DFT results

crystal  symmetry  system  method  remark  result
tetragonal Al3Ru2  I4/mmm  potassium impurity atoms dissolved, rich limits set by the pure elements or spontaneous vacancies, ignoring other compounds  optB86b-vdW on r²SCAN geometries  the same calculation in r2SCAN missed its lab check; may not be converged with the cell's size; this route is in doubt  Q (V_Ru mechanism, equilibrium, Ru-rich, from the most stable site) 5.68 eV; activation energy for Ru-vacancy-mediated diffusion at equilibrium under Al-rich conditions, referenced to the most stable site 2.85 eV
RuAl  Pm-3m  dissolved Y, rich limits set by the pure elements or spontaneous vacancies, ignoring other compounds  optB86b-vdW on r²SCAN geometries  the same calculation in r2SCAN missed its lab check; this route is in doubt  Q (V_Ru mechanism, equilibrium, Ru-rich, from the most stable site) 4.55 eV; activation energy for Al-vacancy-mediated diffusion at equilibrium under Ru-rich conditions, referenced to the most stable site 5.23 eV; activation energy for Ru-vacancy-mediated diffusion at equilibrium under Al-rich conditions, referenced to the most stable site 2.34 eV; Q (V_Al mechanism, equilibrium, Al-rich, from the most stable site) 8.04 eV